Within MS-PBEl, Cd2Fe2Ge2N [C2/m, No. 12] is found to have a density of states within about 0.2 eV of the Fermi level of 0.443 states/eV per atom.

ScSb3Se4TeS [Pm] (at 1.5 GPa) was studied in r2SCAN+D3(BJ), where its volume equals 26.1 Å³ per atom.

Ag9Cu3Sn4 [Pm, No. 6] was studied in LDA, where its density of states within about 0.4 eV of the Fermi level equals 0.244 states/eV per atom.

Within SCAN+rVV10, La5As4Sb [I4/mmm] is found to have a formation energy of -1.68 eV per atom.